Computed values

BeAs2(1 0 0) surface (P21/c), t_film = 8.4 Å by DFT-r2SCAN -> IP 5.15 eV
high-temperature hexagonal barium aluminate, Br substitutional on O (BrO) (5-fold site), 12.5% Br-doped by DFT-HSE06 (remark: doubtful: the result may have an error that comes from the set-up or the analysis) -> mean distance between the dopant and its 2 nearest neighbours 2.939 Å
orthorhombic lanthanum vanadite by DFT-r2SCAN (remark: not the ground state) -> enthalpy of formation -3.28 eV per atom
ordered In0.5Ga0.5N (Amm2), neutral Ga vacancy (VGa) (site 1 of 2), 32-site supercell, all Δμ = 0 relative to the elemental phases by PET-OMat-S+D3(BJ) (machine-learned potential) -> defect formation enthalpy ΔHf 7.11 eV
Ca2ScPd3As4 (P-4m2) by r2SCAN+SOC -> N(E) within ~0.4 eV of EF 0.366 states/eV per atom
YCo2Si2(1 0 0) surface (I4/mmm), t_film = 7.7 Å by vdW-DF3-opt2 -> electron work function 4.50 eV
CuZrP2(1 0 0) surface (P4/nmm), t_film = 3.6 Å by DFT-HSE06 -> electron work function 4.40 eV
hexagonal lanthana, neutral interstitial O (O_i), 30 atoms per supercell by DFT-r2SCAN -> largest displacement of a host atom 0.700 Å